At the r2SCAN level, substitutional chlorine on the tellurium site next to substitutional phosphorus on the tellurium site in zinc telluride (F-43m) (charge 0, Cs symmetry, atom: the defect's Cl, with 3 Zn as neighbours) shows a largest principal self-force constant with all other atoms frozen of 2.22 eV/Å², a middle eigenvalue of the on-site force-constant matrix with all other atoms held fixed of 1.96 eV/Å² and a self-force constant along the softest principal axis with the rest of the lattice frozen of 1.55 eV/Å².